We ran GGA-PBEsol on gold bismuth oxide (AuBiO$_2$) (No. 12) and found that its Θ$_D$ (elastic) is 167.6 K.

We ran evGW0@r2SCAN on scheelite-type SrMoO$_4$ (No. 88) and found that its computed electronic band gap is 6.41 eV.

We ran GGA-PBEsol on AlGaN2 (P3m1) (1 + 1 superlattice) and found that its computed electronic band gap is 2.82 eV.

We ran GGA-PBEsol on B2NP (P-4m2) (at 4 GPa) and found that its computed electronic band gap is 0.98 eV.